Simulation summary

AgAu2Cu2 (C2/m) by DFT (PBEsol) → speed of sound (longitudinal, polycrystalline) 3.759 km s⁻¹, transverse acoustic velocity vT in polycrystalline form 1.494 km s⁻¹, θD^el 205.3 K
ScSb2Se2S2Br (C2/m) by DFT (PBEsol) → speed of sound (longitudinal, polycrystalline) 3.458 km s⁻¹, transverse acoustic velocity vT in polycrystalline form 2.016 km s⁻¹, θD^el 230.2 K
Cu4InRe (F-43m) by HSE06 hybrid DFT → speed of sound (longitudinal, polycrystalline) 4.447 km s⁻¹, transverse acoustic velocity vT in polycrystalline form 2.061 km s⁻¹, θD^el 290.2 K
ordered Mo0.5W0.5V2 (F-43m) by MACE-MPA-0 (machine-learned potential) → speed of sound (longitudinal, polycrystalline) 5.877 km s⁻¹, transverse acoustic velocity vT in polycrystalline form 2.992 km s⁻¹, θD^el 411.5 K
BaMgSr (F-43m) by PET-MAD-S 1.6 (machine-learned potential) → speed of sound (longitudinal, polycrystalline) 2.663 km s⁻¹, transverse acoustic velocity vT in polycrystalline form 1.591 km s⁻¹, θD^el 139.1 K
InPdSn (F-43m) by PET-OMAD-S (machine-learned potential) → speed of sound (longitudinal, polycrystalline) 3.684 km s⁻¹, transverse acoustic velocity vT in polycrystalline form 1.705 km s⁻¹, θD^el 205.1 K
Co3MnSe4 (P-43m) by MACE-MPA-0 (machine-learned potential) → speed of sound (longitudinal, polycrystalline) 3.434 km s⁻¹, transverse acoustic velocity vT in polycrystalline form 1.866 km s⁻¹, θD^el 232.0 K
ordered Cs0.75Na0.25Au (Pm-3m) by PET-MAD-S 1.6 (machine-learned potential) → speed of sound (longitudinal, polycrystalline) 1.880 km s⁻¹, transverse acoustic velocity vT in polycrystalline form 1.028 km s⁻¹, θD^el 98.26 K
ordered LiAlTe1.5Se0.5 (C2) by DFT (PBEsol) → speed of sound (longitudinal, polycrystalline) 3.548 km s⁻¹, transverse acoustic velocity vT in polycrystalline form 1.852 km s⁻¹, θD^el 203.9 K
Li2Se2SnSrTe2 (Fmm2) by DFT (PBEsol) → speed of sound (longitudinal, polycrystalline) 3.011 km s⁻¹, transverse acoustic velocity vT in polycrystalline form 1.661 km s⁻¹, θD^el 183.2 K
ordered In0.375Ga0.625Sb (I-4m2) by DFT (PBEsol) → speed of sound (longitudinal, polycrystalline) 3.761 km s⁻¹, transverse acoustic velocity vT in polycrystalline form 2.071 km s⁻¹, θD^el 219.2 K
Al3Pd2Rh (P-3m1) by r2SCAN meta-GGA → speed of sound (longitudinal, polycrystalline) 5.619 km s⁻¹, transverse acoustic velocity vT in polycrystalline form 2.473 km s⁻¹, θD^el 345.7 K
Ga6La2PtRh (Amm2) by r2SCAN meta-GGA → speed of sound (longitudinal, polycrystalline) 4.138 km s⁻¹, transverse acoustic velocity vT in polycrystalline form 2.066 km s⁻¹, θD^el 254.5 K
PdAuIn2 (Fm-3m) by PET-OMAD-S (machine-learned potential) → speed of sound (longitudinal, polycrystalline) 3.053 km s⁻¹, transverse acoustic velocity vT in polycrystalline form 0.670 km s⁻¹, θD^el 86.56 K
AgLiNaSb (F-43m) by DFT (PBEsol) → speed of sound (longitudinal, polycrystalline) 3.812 km s⁻¹, transverse acoustic velocity vT in polycrystalline form 2.146 km s⁻¹, θD^el 264.1 K
ordered Mg0.5Zn1.5OS (C2) by HISS → speed of sound (longitudinal, polycrystalline) 6.107 km s⁻¹, transverse acoustic velocity vT in polycrystalline form 3.045 km s⁻¹, θD^el 408.8 K
AsIn3P2Te3Zn3 (Cm) by DFT (PBEsol) → speed of sound (longitudinal, polycrystalline) 4.096 km s⁻¹, transverse acoustic velocity vT in polycrystalline form 2.201 km s⁻¹, θD^el 243.7 K
HfPd6Sn (Fm-3m) by DFT (PBEsol) → speed of sound (longitudinal, polycrystalline) 4.941 km s⁻¹, transverse acoustic velocity vT in polycrystalline form 2.589 km s⁻¹, θD^el 345.6 K
ordered In0.5Ga0.25Al0.25Sb0.75As0.25 (P1) by DFT (PBEsol) → speed of sound (longitudinal, polycrystalline) 4.007 km s⁻¹, transverse acoustic velocity vT in polycrystalline form 2.225 km s⁻¹, θD^el 237.8 K
BiK2Na (F-43m) by DFT (PBEsol) → speed of sound (longitudinal, polycrystalline) 2.574 km s⁻¹, transverse acoustic velocity vT in polycrystalline form 1.399 km s⁻¹, θD^el 143.0 K
Ba3Sr3Zn2 (Immm) by DFT (PBEsol) → speed of sound (longitudinal, polycrystalline) 2.715 km s⁻¹, transverse acoustic velocity vT in polycrystalline form 1.648 km s⁻¹, θD^el 156.1 K
Al2Se2SrTe2 (Pnc2) by DFT (PBEsol) → speed of sound (longitudinal, polycrystalline) 3.413 km s⁻¹, transverse acoustic velocity vT in polycrystalline form 1.974 km s⁻¹, θD^el 212.4 K
MnNi10Pd (C2/m) by DFT (PBEsol) → speed of sound (longitudinal, polycrystalline) 6.105 km s⁻¹, transverse acoustic velocity vT in polycrystalline form 3.273 km s⁻¹, θD^el 490.4 K
AuCuZr4 (Cmmm) by DFT (PBEsol) → speed of sound (longitudinal, polycrystalline) 4.573 km s⁻¹, transverse acoustic velocity vT in polycrystalline form 2.229 km s⁻¹, θD^el 276.0 K
CsPbRbS4Zn2 (Cm) by DFT (PBEsol) → speed of sound (longitudinal, polycrystalline) 3.338 km s⁻¹, transverse acoustic velocity vT in polycrystalline form 1.911 km s⁻¹, θD^el 213.0 K
Ir2Ti (Cmmm) by DFT (PBEsol) → speed of sound (longitudinal, polycrystalline) 5.418 km s⁻¹, transverse acoustic velocity vT in polycrystalline form 2.978 km s⁻¹, θD^el 407.2 K
MnNiCu2 (I4/mmm) by DFT (PBEsol) → speed of sound (longitudinal, polycrystalline) 5.478 km s⁻¹, transverse acoustic velocity vT in polycrystalline form 2.796 km s⁻¹, θD^el 414.0 K
Ba2S6WZn (Fm-3m) by PET-MAD-S 1.6 (machine-learned potential) → speed of sound (longitudinal, polycrystalline) 4.654 km s⁻¹, transverse acoustic velocity vT in polycrystalline form 2.370 km s⁻¹, θD^el 279.4 K
HfIr6Pt3Zr2 (C2/m) by HSE06 hybrid DFT → speed of sound (longitudinal, polycrystalline) 5.306 km s⁻¹, transverse acoustic velocity vT in polycrystalline form 3.097 km s⁻¹, θD^el 410.7 K
HfIr6Sc3Zr2 (C2/m) by DFT (PBEsol) → speed of sound (longitudinal, polycrystalline) 4.659 km s⁻¹, transverse acoustic velocity vT in polycrystalline form 2.312 km s⁻¹, θD^el 301.8 K
Al3NP2 (Imm2) by r2SCAN meta-GGA → speed of sound (longitudinal, polycrystalline) 8.777 km s⁻¹, transverse acoustic velocity vT in polycrystalline form 5.020 km s⁻¹, θD^el 652.8 K
Cs2K2AuCl3 (P4/mmm) by DFT-LDA → speed of sound (longitudinal, polycrystalline) 2.784 km s⁻¹, transverse acoustic velocity vT in polycrystalline form 1.439 km s⁻¹, θD^el 146.7 K